DFT results

Hf2AsP (space group R-3m), point defect Zr_Hf, on 1 of 32 sublattice sites by HSE06 -> ΔE_sub -0.38 eV
IrAgGe2 (space group Pmn2_1), (100)-oriented surface, slab thickness = 7.4 Å by optB88-vdW -> density of states within about 0.2 eV of the Fermi energy 0.372 states/eV per atom